Calculated properties

* Au$_3$Cu (space group Pm$\bar{3}$m, #221), ε$_{biax}$ = -1% in the (110) plane: EAM (force field) softest optical mode frequency at q = 0 (negative if unstable) 80.94 1/cm
* Si-III: PET-OMAD-S (machine-learned potential) softest optical mode frequency at q = 0 (negative if unstable) 107.0 1/cm
* In$_3$Al$_4$As$_7$ (space group R3m, #160): GGA-PBEsol softest optical mode frequency at q = 0 (negative if unstable) 29.24 1/cm
* γ-WO$_3$, under uniaxial strain of +2% in the [010] direction: r²SCAN (remark: doubtful: the cells may differ in a second way, such as a distortion that only some of them made, so their differences needn't come from the stated change) softest optical mode frequency at q = 0 (negative if unstable) 45.46 1/cm